Formula, Case, Method, Mixing energy relative to isostructural CrOCl and VOCl sheets [meV atom⁻¹]
Cl₄CrO₄V₃, two-dimensional structure, SevenNet-0 (machine-learned potential), 7.776